A free-standing 2D crystal of BiSbTe3 (+1% uniaxial strain along a shortest lattice vector) was studied in HSEsol, where its valence band maximum below the vacuum level equals 5.50 eV.

A free-standing 2D crystal of In2Si2P3Br3 was studied in DFT-LDA (remark: doubtful), where its valence band maximum below the vacuum level equals 5.89 eV.